Calculated properties

Q: What does PBEsol on r²SCAN+rVV10 geometries give for an Al_Zr–V_O pair at the 180° domain wall lying in the (100) plane of the polar o-phase (Pca2₁) of ZrO₂ (with the tetragonal pattern reversed and the polar layers in register, charge +1, defect at (0, 0, 0) and (-0.25, -0.25, 0.25) of the non-polar parent's cell, 3-fold O site, one defect per 51 Å² of wall, wall moving with oxygen crossing the cation plane) (remark: not checked against measurements)?
A: The pristine-wall migration barrier for the same area of wall is 0.086 eV.

Q: What does HSE06 on r²SCAN+rVV10 geometries give for Si(Hf) substitutional point defect at the 180° domain wall with (010) wall plane in FE orthorhombic Pca2_1 Hf₀.₅Zr₀.₅O₂ (with the tetragonal pattern kept and the polar layers in register, cations ordered in planes that alternate along c, at +1% biaxial strain across the polar axis, charge 0, defect at (0, 0, 0) of the non-polar parent's cell, one defect per 53 Å² of wall, wall moving with oxygen staying in its cation tetrahedron) (remark: not checked against measurements)?
A: The pristine-wall migration barrier for the same area of wall is 0.206 eV.

Q: What does r²SCAN+rVV10 give for Ca substituting for Al at the 180° domain wall on (213̄0) in wurtzite AlN (IDB* structure, kink-kink separation 2.5 cells, kink-mediated wall motion using the existing kinks, defect charge state q = -1, areal density 1/(82 Å²) on the wall) (remark: not checked against measurements)?
A: The pristine-wall migration barrier for the same area of wall is 1.025 eV.

Q: What does LDA on r²SCAN+rVV10 geometries give for Al_Ti at the 180° (100) domain wall in tetragonal BaTiO₃ (epitaxially strained to SrTiO₃ (a and b fixed), charge state q = -1, defect at fractional coordinates (0.5, 0.5, 0.5) of the non-polar parent cell, one defect per 65 Å² of wall, planar wall motion) (remark: not checked against measurements; may not be converged with the cell's length)?
A: The pristine-wall migration barrier for the same area of wall is 0.350 eV.

Task: estimate the PBEsol on r²SCAN+rVV10 geometries result for a proton bonded to O at the 180° domain wall on (110) in polar orthorhombic (Pca2₁) HfO₂ (with the tetragonal pattern reversed and the polar layers in register, charge +1, defect at (0.25, 0.75, 0.25) of the non-polar parent's cell, 3-fold O site, one defect per 73 Å² of wall, wall moving with oxygen crossing the cation plane) (remark: not checked against measurements; depends on the cell's width).
Answer: pristine-wall migration barrier for the same area of wall 0.276 eV

Q: What does r²SCAN on r²SCAN+rVV10 geometries give for Ta in place of Al at the 180° domain wall on (21-30) in wurtzite AlN (an IDB* with a kink every 2½ cells, whose step moves those kinks, charge +2, one defect per 82 Å² of wall) (remark: not checked against measurements)?
A: The pristine-wall migration barrier for the same area of wall is 1.027 eV.

Q: What does r²SCAN+rVV10 give for Y in place of Hf paired with a vacancy of O at the 180° domain wall on (010) in polar orthorhombic (Pca21) HfO2 (with the tetragonal pattern kept and the polar layers in register, charge +1, defect at (0, 0, 0) and (0.25, -0.25, 0.25) of the non-polar parent's cell, 3-fold O site, one defect per 53 Å² of wall, wall moving with oxygen staying in its cation tetrahedron) (remark: not checked against measurements)?
A: The pristine-wall migration barrier for the same area of wall is 0.264 eV.

Task: estimate the PBEsol on r²SCAN+rVV10 geometries result for Mg substituting for Al at the 180° domain wall on (101̄0) in wurtzite AlN (IDB* boundary (zigzag), defect carrying charge -1, sheet density of one defect per 185 Å², wall translated with a flat profile) (remark: not checked against measurements).
Answer: pristine-wall migration barrier for the same area of wall 5.594 eV

Q: What does PBEsol on r²SCAN+rVV10 geometries give for substitutional Zr on the Nb site at the 180° (112̄0) domain wall of LiNbO₃ (R3c) (Y wall, defect charge -1 e, site (0.5, 0.5, 0.5) of the paraelectric rhombohedral parent cell, A_wall = 82 Å² per defect) (remark: not checked against measurements)?
A: The pristine-wall migration barrier for the same area of wall is 0.172 eV.

Task: estimate the r²SCAN+rVV10 result for Ca substituting for Ga at the 180° domain wall on (213̄0) in wurtzite GaN (IDB* structure, kink-kink separation 2.5 cells, kink-mediated wall motion using the existing kinks, defect charge state q = -1, areal density 1/(87 Å²) on the wall) (remark: not checked against measurements).
Answer: pristine-wall migration barrier for the same area of wall 1.138 eV

Q: What does PBEsol on r²SCAN+rVV10 geometries give for Y(Zr) substitutional point defect at the 180° domain wall with (100) wall plane in FE orthorhombic Pca2_1 ZrO₂ (DW type: tetragonal pattern conserved with no polar-layer offset, charge: -1, defect position in nonpolar parent cell: (0, 0, 0), DW area per defect: 51 Å², DW motion: O stays in its cation tetrahedron) (remark: not checked against measurements; depends on the cell's width)?
A: The pristine-wall migration barrier for the same area of wall is 0.198 eV.

Q: What does HSE06 on r²SCAN+rVV10 geometries give for an Si_Hf–V_O pair at the 180° domain wall lying in the (010) plane of the polar o-phase (Pca2₁) of HfO₂ (Pbca-like wall with tetragonal mode reversed and polar layers in registry, q = 0, defect pair at (0, 0, 0) and (0.25, -0.25, -0.25) in the nonpolar parent cell, 3-fold coordinated O site, one pair per 53 Å² of wall, wall motion with O passing through the cation plane) (remark: not checked against measurements)?
A: The pristine-wall migration barrier for the same area of wall is 0.930 eV.

Q: What does r²SCAN on r²SCAN+rVV10 geometries give for a proton bonded to O at the 180° domain wall on (010) in polar orthorhombic (Pca2₁) ZrO₂ (defect of charge +1 at the 3-coordinated O site (0.25, 0.75, 0.25) in paraelectric parent coordinates, one per 54 Å² of wall, tetragonal pattern unreversed, polar layers unshifted, oxygen staying within its cation tetrahedron as the wall advances) (remark: not checked against measurements)?
A: The pristine-wall migration barrier for the same area of wall is 0.056 eV.

Task: estimate the r²SCAN+rVV10 result for a vacancy of Li at the 180° domain wall on (11-20) in R3c LiTaO3 (Y wall, defect charge -1 e, site (0.25, 0.25, 0.25) of the paraelectric rhombohedral parent cell, A_wall = 81 Å² per defect) (remark: not checked against measurements).
Answer: pristine-wall migration barrier for the same area of wall 0.130 eV

Task: estimate the r²SCAN on r²SCAN+rVV10 geometries result for Y replacing a host Hf atom at the head-to-tail 90° domain wall lying in the (011) plane of orthorhombic Hf₀.₅Zr₀.₅O₂ (Pca2_1, No. 29) (a twin that exchanges b and c, by the operation (a,c,b), cations ordered in planes that alternate along a, charge -1, defect at (0, 0, 0) of the non-polar parent's cell, one defect per 75 Å² of wall, wall moving with oxygen staying in its cation tetrahedron) (remark: not checked against measurements).
Answer: pristine-wall migration barrier for the same area of wall 0.054 eV

Task: estimate the r²SCAN on r²SCAN+rVV10 geometries result for Al in place of Hf paired with a vacancy of O at the 180° domain wall on (010) in polar orthorhombic (Pca21) Hf0.5Zr0.5O2 (with the tetragonal pattern reversed and the polar layers in register, which is locally Pbca, cations ordered in planes that alternate along c, charge +1, defect at (0, 0, 0) and (0.25, -0.25, -0.25) of the non-polar parent's cell, 3-fold O site, one defect per 53 Å² of wall, wall moving with oxygen crossing the cation plane) (remark: not checked against measurements).
Answer: pristine-wall migration barrier for the same area of wall 0.774 eV

Task: estimate the LDA on r²SCAN+rVV10 geometries result for La in place of Hf paired with a vacancy of O at the 180° domain wall on (010) in polar orthorhombic (Pca21) Hf0.5Zr0.5O2 (with the tetragonal pattern kept and the polar layers in register, cations ordered in planes that alternate along c, charge +1, defect at (0, 0, 0) and (-0.25, -0.25, 0.25) of the non-polar parent's cell, 3-fold O site, one defect per 53 Å² of wall, wall moving with oxygen staying in its cation tetrahedron) (remark: not checked against measurements).
Answer: pristine-wall migration barrier for the same area of wall 0.080 eV

Task: estimate the HSE06 on r²SCAN+rVV10 geometries result for an Al_Hf–V_O pair at the 180° domain wall lying in the (100) plane of the polar o-phase (Pca2₁) of HfO₂ (with the tetragonal pattern reversed and the polar layers in register, charge +1, defect at (0, 0, 0) and (0.25, -0.25, -0.25) of the non-polar parent's cell, 3-fold O site, one defect per 51 Å² of wall, wall moving with oxygen crossing the cation plane) (remark: not checked against measurements).
Answer: pristine-wall migration barrier for the same area of wall 0.097 eV

Task: estimate the PBEsol on r²SCAN+rVV10 geometries result for F_O at the 90° head-to-tail (101) DW in tetragonal PbTiO₃ (defect of charge +1 located at (0.5, 0.5, 0) in the paraelectric parent cell, one per 89 Å² of wall area) (remark: not checked against measurements; a lower bound).
Answer: pristine-wall migration barrier for the same area of wall 0.047 eV

Task: estimate the r²SCAN on r²SCAN+rVV10 geometries result for a vacancy of O at the 180° domain wall on (010) in polar orthorhombic (Pca21) HfO2 (with the tetragonal pattern reversed and the polar layers in register, which is locally Pbca, charge +2, defect at (0.25, 0.75, 0.25) of the non-polar parent's cell, 3-fold O site, one defect per 53 Å² of wall, wall moving with oxygen crossing the cation plane) (remark: not checked against measurements).
Answer: pristine-wall migration barrier for the same area of wall 0.856 eV

Q: What does r²SCAN+rVV10 give for V_O at a (101̄0) 180° domain wall in wurtzite ZnO (IDB* boundary (zigzag), defect carrying charge +2, sheet density of one defect per 201 Å², wall translated with a flat profile) (remark: not checked against measurements)?
A: The pristine-wall migration barrier for the same area of wall is 2.947 eV.

Q: What does r²SCAN+rVV10 give for a vacancy of O at the 180° domain wall on (11-20) in R3c LiNbO3 (Y wall, defect charge +2 e, site (0.625, 0.875, 0.25) of the paraelectric rhombohedral parent cell, A_wall = 82 Å² per defect) (remark: not checked against measurements)?
A: The pristine-wall migration barrier for the same area of wall is 0.212 eV.

Q: What does r²SCAN on r²SCAN+rVV10 geometries give for Ge substituting for Ga at the 180° domain wall on (101̄0) in wurtzite GaN (IDB* boundary (zigzag), defect carrying charge +1, sheet density of one defect per 99 Å², wall translated with a flat profile) (remark: not checked against measurements)?
A: The pristine-wall migration barrier for the same area of wall is 3.418 eV.

Q: What does LDA on r²SCAN+rVV10 geometries give for Hf in place of Al at the 180° domain wall on (10-10) in wurtzite AlN (the zigzag inversion boundary IDB*, at +4% biaxial strain across the polar axis, charge +1, one defect per 94 Å² of wall, wall moving held flat) (remark: not checked against measurements)?
A: The pristine-wall migration barrier for the same area of wall is 1.817 eV.

Task: estimate the r²SCAN+rVV10 result for N(O) substitutional point defect at the 180° domain wall with (100) wall plane in FE orthorhombic Pca2_1 ZrO₂ (with the tetragonal pattern reversed and the polar layers in register, charge -1, defect at (0.25, 0.25, 0.25) of the non-polar parent's cell, 4-fold O site, one defect per 51 Å² of wall, wall moving with oxygen crossing the cation plane) (remark: not checked against measurements).
Answer: pristine-wall migration barrier for the same area of wall 0.077 eV

Task: estimate the HSE06 on r²SCAN+rVV10 geometries result for O substituting for N at the 180° domain wall on (101̄0) in wurtzite GaN (IDB* boundary (zigzag), defect carrying charge +1, sheet density of one defect per 99 Å², wall translated with a flat profile) (remark: not checked against measurements).
Answer: pristine-wall migration barrier for the same area of wall 3.425 eV

Task: estimate the PBEsol on r²SCAN+rVV10 geometries result for t-BaTiO₃ with V_Ba at the 180° DW on (100) (epitaxially strained to SrTiO₃ (a and b fixed), charge state q = -2, defect at fractional coordinates (0, 0, 0) of the non-polar parent cell, one defect per 65 Å² of wall, planar wall motion) (remark: not checked against measurements).
Answer: pristine-wall migration barrier for the same area of wall 0.307 eV

Task: estimate the LDA on r²SCAN+rVV10 geometries result for Sr in place of Hf paired with a vacancy of O at the 180° domain wall on (010) in polar orthorhombic (Pca21) Hf0.5Zr0.5O2 (with the tetragonal pattern kept and the polar layers in register, cations ordered in planes that alternate along c, charge 0, defect at (0, 0, 0) and (0.25, -0.25, 0.25) of the non-polar parent's cell, 3-fold O site, one defect per 53 Å² of wall, wall moving with oxygen staying in its cation tetrahedron) (remark: not checked against measurements).
Answer: pristine-wall migration barrier for the same area of wall 0.080 eV

Task: estimate the r²SCAN on r²SCAN+rVV10 geometries result for La in place of Zr paired with a vacancy of O at the 180° domain wall on (010) in polar orthorhombic (Pca21) ZrO2 (with the tetragonal pattern kept and the polar layers in register, charge +1, defect at (0, 0, 0) and (-0.25, -0.25, 0.25) of the non-polar parent's cell, 3-fold O site, one defect per 54 Å² of wall, wall moving with oxygen staying in its cation tetrahedron) (remark: not checked against measurements).
Answer: pristine-wall migration barrier for the same area of wall 0.056 eV

Task: estimate the PBEsol on r²SCAN+rVV10 geometries result for a missing O atom at the (100) 180° domain wall of ferroelectric orthorhombic ZrO₂ (space group Pca2₁) (defect of charge +2 at the 3-coordinated O site (0.25, 0.75, 0.25) in paraelectric parent coordinates, one per 51 Å² of wall, tetragonal pattern unreversed, polar layers unshifted, oxygen staying within its cation tetrahedron as the wall advances) (remark: not checked against measurements; depends on the cell's width).
Answer: pristine-wall migration barrier for the same area of wall 0.198 eV

Task: estimate the r²SCAN+rVV10 result for substitutional Ta on the Li site at the 180° (112̄0) domain wall of LiNbO₃ (R3c) (Y wall, defect charge +4 e, site (0.25, 0.25, 0.25) of the paraelectric rhombohedral parent cell, A_wall = 82 Å² per defect) (remark: not checked against measurements).
Answer: pristine-wall migration barrier for the same area of wall 0.212 eV

Q: What does LDA on r²SCAN+rVV10 geometries give for Ta(Zr) substitutional point defect at the 180° domain wall with (010) wall plane in FE orthorhombic Pca2_1 ZrO₂ (locally Pbca wall with tetragonal-mode reversal but no polar-layer shift, moving with O going through the metal plane, one q = +1 defect per 54 Å² of wall, located at (0, 0, 0) in the non-polar parent cell) (remark: not checked against measurements)?
A: The pristine-wall migration barrier for the same area of wall is 0.690 eV.